| Compound | Symmetry | Case | Functional | Remark | Result |
|---|---|---|---|---|---|
| monoclinic SrLa2InN | No. 10 | - | HISS | - | N(E) within ~0.4 eV of EF 0.324 states/eV per atom |
| Ti3Cu2Al4 | C2/m | (010) surface, 8.5 Å film | BEEF-vdW | - | WF 4.62 eV |
| hexagonal PdAu3Cu2In3 | No. 189 | neutral missing Cu atom, 27-atom supercell | N12 | - | N(E) within ~0.4 eV of EF 0.365 states/eV per atom |
| tetragonal BaZn2Si2 | No. 139 | (100) facet, 8.9 Å thick | DFT (LDA) | - | N(E) within ~0.2 eV of EF 0.265 states/eV per atom |
| monoclinic Ru5Rh2Al7 | No. 10 | substitutional Fe on the Rh site, 1 in every 4 substituted | MACE-MPA-0 (machine-learned potential) | - | substitution energy E_sub 1.66 eV |
| tetragonal PbSe2 | No. 140 | - | hybrid DFT (HSE06) | - | computed largest gap near EF 0.270 eV; computed gap between the highest occupied and lowest unoccupied levels 0.270 eV |
| orthorhombic TaNb2Mo3 | No. 38 | - | DFT-PBEsol | - | Debye temperature from elastic constants 371.4 K |
| hexagonal VAu3 | No. 194 | (0001) facet, 6.9 Å thick | CHGNet 0.3.0 (machine-learned potential) | not the ground state | γ_surf 0.40 J/m² |
| orthorhombic HfTa2C2 | No. 71 | (010) facet, 4.3 Å thick | vdW-DF3-opt1 | - | WF 3.96 eV |
| double perovskite Ba2HoNbO6 | - | (110) facet, 11.9 Å thick | hybrid DFT (HSE06) | - | maximum spin magnetic moment on a single atom 3.937 Bohr magnetons |
| ZnTa2N4 | Fd-3m | neutral Zn vacancy, 28-atom cell, from the pure elements | vdW-DF-cx | doubtful: it includes the strain energy of another functional's geometry | E_form 4.69 eV |
| monoclinic ScHf2TaC4 | No. 10 | - | DFT (r2SCAN) | - | N(E) within ~0.4 eV of EF 0.138 states/eV per atom |
| Mg2Zn5Te7 | Imm2 | neutral Mg vacancy, 28-atom cell | DFT-PBEsol | - | computed largest gap near EF 1.251 eV; computed gap between the highest occupied and lowest unoccupied levels 0.000 eV |
| HfFeB4 | Cmmm | (010) surface, 9.0 Å film | DFT (LDA) | doubtful: it includes the strain energy of another functional's geometry | γ_surf 3.41 J/m² |
| Cd2SnO4 | Pbam | neutral O vacancy (5-fold site), 28-atom cell, from the pure elements | DFT-PBEsol | - | E_form 3.37 eV |
| rhombohedral Ba3W2O9 | No. 167 | - | r²SCANh | - | computed largest gap near EF 4.875 eV; computed gap between the highest occupied and lowest unoccupied levels 4.875 eV |
| hexagonal ScZrPd4Ga2 | No. 187 | substitutional Pt on the Pd site (next to 3 Ga, 4 Pd, 3 Sc and 1 Zr), 1 in every 16 substituted | hybrid DFT (HSE06) | - | substitution energy E_sub -0.54 eV |
| trigonal Ga2AlN2P | No. 156 | substitutional Sn on the Ga site (next to 4 N), 1 in every 8 substituted | DFT (r2SCAN) | - | substitution energy E_sub 2.35 eV |
| monoclinic K2MgGeS4 | No. 5 | (100) facet, 10.6 Å thick | hybrid DFT (HSE06) | - | γ_surf 0.31 J/m² |
| triclinic CuZn2P2O8 | No. 2 | - | SevenNet-0 (machine-learned potential) | - | minimum optical phonon frequency ω_min at the Γ point (imaginary modes negative) 97.47 cm-1 |
| trigonal RaAs2O6 | No. 162 | (10-11) facet, 13.9 Å thick | DFT-PBEsol | - | E_vac − E_CBM 3.61 eV |
| tetragonal GeSi2 | No. 141 | (110) facet, 9.6 Å layer with hydrogen surface passivation | DFT (r2SCAN) | - | ionization potential 5.11 eV |
| monoclinic Ta2Nb3Fe | No. 8 | - | PET-OMat-S (machine-learned potential) | - | cell volume per atom 17.1 Å³ per atom |
| tetragonal Pd5Au2Cu | No. 139 | substitutional Pt on the Pd site (next to 4 Au and 8 Pd), 1 in every 20 substituted | r²SCAN+SOC | - | substitution energy E_sub 0.03 eV |